v2-sregTM gives Mg3Rh2Zn4 (C2/m) a DOS within ~0.2 eV of E_F of 0.340 states/eV per atom. HSE06 hybrid DFT predicts that Ru5RhPt2 (P3m1) has a DOS within ~0.2 eV of E_F of 0.803 states/eV per atom. HSE06 hybrid DFT predicts that a (101) slab of IrAuSn4 (about 11 Å thick ({111} on the underlying cubic axes), with In for the outermost Sn) has a DOS within ~0.2 eV of E_F of 0.401 states/eV per atom. HSE06 hybrid DFT gives the (001) surface of VGa2Al8 (P-1) (13.9 Å film) a DOS within ~0.2 eV of E_F of 0.423 states/eV per atom. GGA-PBEsol gives a (10-11)-oriented MoPd2 surface (R-3m) (11.9 Å film) a DOS within ~0.2 eV of E_F of 1.142 states/eV per atom. SCAN+rVV10 predicts that the (101) surface of Ba4Ga (I4/m) (11.6 Å film) has a DOS within ~0.2 eV of E_F of 1.166 states/eV per atom. BEEF-vdW predicts that Fe2NiGa (I4/mmm) has a DOS within ~0.2 eV of E_F of 0.787 states/eV per atom, a ⟨v_F⟩ of 3.286 10⁵ m/s, a spin polarization ratio near the Fermi energy of -32.42 % and a maximum local spin moment of 2.220 μB. HSEsol gives a (110)-oriented V3Rh2Pt surface (P4/mmm) (3.8 Å film) a DOS within ~0.2 eV of E_F of 0.873 states/eV per atom. r2SCAN+SOC predicts that a (100)-oriented Pd8Au2Te surface (C2/m) (13.7 Å film) has a DOS within ~0.2 eV of E_F of 0.766 states/eV per atom. WC predicts that the (001) surface of Sc2NO (C2/c) (11.1 Å film) has a DOS within ~0.2 eV of E_F of 0.281 states/eV per atom. OFR2 gives CaAl4 (I4/mmm) a DOS within ~0.2 eV of E_F of 0.294 states/eV per atom. GGA-PBEsol predicts that the (100) surface of Ti4Nb4Zn (I4/mmm) (18.7 Å film) has a DOS within ~0.2 eV of E_F of 1.247 states/eV per atom.